crystal  symmetry  functional  remark  result
Tl3YCl6  C2  r²SCAN+rVV10 shifted to the HSE06 gap  -  direct-transition absorption onset at α = 1 × 10⁴ cm⁻¹ 4.73 eV; theoretical absorption onset energy minus bandgap 0.11 eV; direct-transition absorption onset at α = 10 × 10⁴ cm⁻¹ 4.95 eV; optical absorption coefficient for vertical transitions at a wavelength of 589 nm 0.00 per μm; photovoltaic efficiency limit of a 0.5 μm film from direct optical transitions 0.0 %
ErNi2P2  I4/mmm  r2SCAN  -  incompressibility 163 GPa
CuSi64  R-3m  r2SCAN  -  incompressibility 97 GPa
ordered Cd0.5Zn0.5O  Pc  r2SCAN  -  hole eff. mass (c direction) 0.84 mₑ; hole eff. mass (b direction) 1.3 mₑ
Sc4Ga2Al5  P2/m  r2SCAN  metallic, and in good metals electrons carry most of the heat  Pugh's ratio B/G 1.47; longitudinal acoustic velocity 6.65 km/s; transverse acoustic velocity 3.97 km/s; mean sound velocity vm 4.39 km/s; TD 494 K; amorphous limit of the lattice thermal conductivity 1.2 W m-1 K-1
YGa  Cmcm  r2SCAN  -  principal EFG component Vzz at the Y site 1.80 ×10²¹ V/m²; asymmetry parameter of the electric field gradient at Y 0.31; principal EFG component Vzz at the Ga site 3.04 ×10²¹ V/m²; asymmetry parameter of the electric field gradient at Ga 1; Ga NQCC (absolute value) 12.6 MHz; highest ν_NQR(Ga) 7.25 MHz
SrPt2P2  P4/nmm  r2SCAN  -  theoretical energy gap including spin-orbit interaction 0.00 eV
BaCa(CO3)2  P21/m  r2SCAN  -  formation energy -2.44 eV atom⁻¹
Na(NH3)I  P21/m  r²SCAN+rVV10  -  conduction-band mass along the layers 0.36 mₑ; electron effective mass mn* (density of states) 0.35 mₑ; effective conduction band density of states (300 K) 5.2e+18 per cm³; E_CB2 − E_CB1 1.33 eV; hole eff. mass 1.5 mₑ; intralayer hole effective mass 1.3 mₑ
Zr3RuAl3Si2  P-62m  r2SCAN  -  volume per atom 16.9 Å³ per atom
C15 PrOs2  -  r2SCAN  -  Pr 5d PDOS at EF (states/eV/Pr atom) 0.33; Os 5d PDOS at EF (states/eV/Os atom) 1.47
VCu5Zn4  P4/mmm  r2SCAN  metallic, and in good metals electrons carry most of the heat  Pugh's ratio B/G 2.78; longitudinal acoustic velocity 4.91 km/s; transverse acoustic velocity 2.42 km/s; mean sound velocity vm 2.72 km/s; TD 348 K; amorphous limit of the lattice thermal conductivity 1.0 W m-1 K-1